Simulation summary

Compound & Space group & Functional & Remark & Result \\
\hline
film of NiAl(110) on ZrO$_2$(001) (baddeleyite type) & - & r2SCAN+rVV10 & - & interfacial spacing d 1.54 Å \\
Sr$_3$BiN(100) on Ba$_3$GeO(010), lattice match 2 & - & r2SCAN+rVV10 with HSE06 band edges & - & E$_v$(Sr$_3$BiN) - E$_v$(Ba$_3$GeO) -0.388 eV; E$_c$(Sr$_3$BiN) - E$_c$(Ba$_3$GeO) -0.243 eV \\
I-42d CuGaS2(110) on R-3m NaTmS2(10-14) & - & r2SCAN+rVV10 & - & work of separation 0.737 J/m²; shortest interatomic distance across the interface 2.35 Å; interface dipole Δ 1.59 eV \\
SrSn$_2$As$_2$(0001)/BaZrO$_3$(100) & - & r2SCAN+rVV10 & this method failed a lab check: work of separation & work of separation 0.396 J/m² \\
InAsP (68.75% P)/InGaAs (62.5% In) interface on a (001) InP substrate & - & HSE06 + spin-orbit coupling & - & E$_c$(In$_{0.625}$Ga$_{0.375}$As) - E$_c$(InAs$_{0.3125}$P$_{0.6875}$) -0.224 eV; E$_v$(InAs$_{0.3125}$P$_{0.6875}$) - E$_v$(In$_{0.625}$Ga$_{0.375}$As) -0.260 eV; calculated E$_g$(InAs$_{0.3125}$P$_{0.6875}$) 1.02 eV; calculated E$_g$(In$_{0.625}$Ga$_{0.375}$As) 0.536 eV \\
Ta$_4$AlC$_3$(0001)/Te(10$\bar{1}$0) & - & r2SCAN+rVV10 & - & shortest interatomic distance across the interface 2.69 Å; interface dipole Δ 0.372 eV \\
R-3m RbErS2(0001) on R-3c Al2O3(0001) & - & r2SCAN+rVV10 with HSE06 band edges & 4f levels left out & E$_v$(RbErS$_2$) - E$_v$(Al$_2$O$_3$) 2.62 eV; E$_c$(RbErS$_2$) - E$_c$(Al$_2$O$_3$) -2.41 eV \\
ZnSe/Zn0.4375Mg0.5625S0.625Se0.375 on ZnSe(001) & - & HSE06 + spin-orbit coupling & - & E$_c$(Zn$_{0.4375}$Mg$_{0.5625}$S$_{0.625}$Se$_{0.375}$) - E$_c$(ZnSe) 0.280 eV; E$_v$(ZnSe) - E$_v$(Zn$_{0.4375}$Mg$_{0.5625}$S$_{0.625}$Se$_{0.375}$) 0.764 eV; calculated E$_g$(ZnSe) 2.32 eV; calculated E$_g$(Zn$_{0.4375}$Mg$_{0.5625}$S$_{0.625}$Se$_{0.375}$) 3.37 eV \\
Pt$_3$Ge$_2$(100)/MgGeN$_2$(100) & - & r2SCAN+rVV10 & - & shortest interatomic distance across the interface 1.85 Å; interface dipole Δ 0.567 eV \\
LiF(100) on Bi$_2$OS$_2$(001) & - & r2SCAN+rVV10 with HSE06 band edges & - & E$_v$(LiF) - E$_v$(Bi$_2$OS$_2$) -4.07 eV; E$_c$(LiF) - E$_c$(Bi$_2$OS$_2$) 6.84 eV \\
Pm-3m HoRh(100) on C2/c Bi2Ti4O11(100) & - & r2SCAN+rVV10 & - & shortest interatomic distance across the interface 2.17 Å; interface dipole Δ -0.0623 eV \\
Fm-3m TiN(100) on I4/m Ba2CaWO6(110) & - & r2SCAN+rVV10 & - & shortest interatomic distance across the interface 2.06 Å; interface dipole Δ -0.289 eV \\
TiAl$_3$(112)/SiO$_2$(100) [I$\bar{4}$2d], lattice match 2 & - & r2SCAN+rVV10 & - & shortest interatomic distance across the interface 1.90 Å \\
Zr$_2$Fe$_3$Ga & P6$_3$/mmc & DFT-r2SCAN & - & crystal density 7.65 g/cm³; ΔE vs. competing phases 17 meV/atom; cohesive energy 5.03 eV atom⁻¹; D(E$_F$) 0.80 per eV per atom \\
LaOBr/HfS$_2$ heterobilayer & - & r2SCAN+rVV10 & - & interface binding energy 11.5 meV/Å^2; vdW gap width 3.39 Å; interface dipole Δ -0.0764 eV \\
LuNbO$_4$(010)/hexagonal CdS(11$\bar{2}$0) & - & r2SCAN+rVV10 & - & work of separation 0.543 J/m²; shortest interatomic distance across the interface 2.37 Å; interface dipole Δ 0.0528 eV \\
Bi(01$\bar{1}$2)/RbI(100) & - & r2SCAN+rVV10 with HSE06 band edges & this method failed a lab check: a barrier's change between two metals on one substrate & electron barrier height 2.45 eV; hole barrier height 2.15 eV \\
P63/mmc Zr(10-10) on P21/c GeS2(001), fit 2 & - & r2SCAN+rVV10 with HSE06 band edges & this method failed a lab check: a barrier's change between two metals on one substrate & electron barrier height 1.38 eV; hole barrier height 2.08 eV \\
ferroelectric orthorhombic HfO$_2$(100)/MnS(100) & - & r2SCAN+rVV10 & - & work of separation 1.61 J/m²; shortest interatomic distance across the interface 2.02 Å; interface dipole Δ 0.544 eV \\
ScB$_2$(10$\bar{1}$1)/trigonal GeO$_2$(10$\bar{1}$1) & - & r2SCAN+rVV10 & this method failed a lab check: work of separation & work of separation 2.73 J/m² \\
film of Ni(111) on fluorite-type CeO$_2$(111) & - & r2SCAN+rVV10 with HSE06 band edges & - & electron barrier height 0.814 eV \\
CoGe(100)/SiC(110) [F$\bar{4}$3m] & - & r2SCAN+rVV10 & - & shortest interatomic distance across the interface 2.06 Å; interface dipole Δ -0.336 eV \\
Lu$_2$O$_3$(110)/Li$_2$Se(110) & - & r2SCAN+rVV10 & - & work of separation 1.03 J/m²; shortest interatomic distance across the interface 1.85 Å; interface dipole Δ -1.52 eV \\
RbTbSe$_2$(11$\bar{2}$0) on InSe(0001) [P6$_3$/mmc], lattice match 2 & - & r2SCAN+rVV10 with HSE06 band edges & 4f levels left out & E$_v$(RbTbSe$_2$) - E$_v$(InSe) 0.525 eV; E$_c$(RbTbSe$_2$) - E$_c$(InSe) 1.94 eV \\
HfSe3 on WSi2N4 & - & r2SCAN+rVV10 with HSE06 band edges & - & E$_c$(HfSe$_3$) - E$_c$(WSi$_2$N$_4$) -1.71 eV \\
LaOI/SiH heterobilayer & - & r2SCAN+rVV10 with HSE06 band edges & this method failed a lab check: barrier for holes & E$_v$(SiH) - E$_v$(LaOI) 1.42 eV \\
Sm$_2$O$_2$Se(01$\bar{1}$1)/SrTiO$_3$(100) & - & r2SCAN+rVV10 & - & work of separation 1.48 J/m²; shortest interatomic distance across the interface 1.98 Å; interface dipole Δ -0.302 eV \\
α-W(110)/Ba$_2$ZnAs$_2$(010) & - & r2SCAN+rVV10 & - & shortest interatomic distance across the interface 2.57 Å; interface dipole Δ 2.95 eV \\
Nb(110) contact to 1L-phosphorene & - & r2SCAN+rVV10 & the sheet didn't stay whole & unrelaxed interfacial cleavage energy 5.09 J/m²; height of the monolayer above the substrate surface 1.76 Å; WF of the contact 4.74 eV; vacuum level shift on adding the 2D layer -0.892 eV \\
HfRu electrode on HfO$_2$ & - & DFT-r2SCAN & a learned potential made the glass & electrode work function (WF) after interface cleavage 3.65 eV; work of separation with slabs frozen at the interface geometry 3.40 J/m² \\
film of CuPd(110) on lithium niobate-type LiNbO$_3$(11$\bar{2}$0) & - & r2SCAN+rVV10 with HSE06 band edges & - & electron barrier height 1.07 eV \\
YFeSi & P4/nmm & DFT-r2SCAN & - & enthalpy of formation -0.55 eV atom⁻¹ \\